At the PBEsol ΔSCF on r²SCAN+rVV10 geometries level, an N atom (in C8H19N2OW; bonded to C and W, and to Hf of the surface) of the adsorbed product of the step O-W(NtBu)2(NMe2)* + H2O → O-W(NtBu)2(OH)* + HNMe2 (earlier: W(NtBu)2(NMe2)2 binds at O-H and loses NMe2 as HNMe2) on (-111)-oriented monoclinic HfO2 after surface hydroxylation (2.3 × 10¹⁴ terminal and 2.3 × 10¹⁴ bridging OH groups/cm²) (coverage 0.76 per nm²) (remark: not checked against measurements; the product may have lower forms) shows a core-level N 1s binding-energy shift (relative to N bonded to C and W in gaseous W(NtBu)2(NMe2)2) of 0.15 eV.